When PbSnSSe (space group P2/m) (+1.6% biaxial strain in the (010) plane) is calculated with HSE06, the energy relative to the unstrained cell is 5.461 meV/atom and the mean in-plane stress, positive in tension is 1.836 GPa.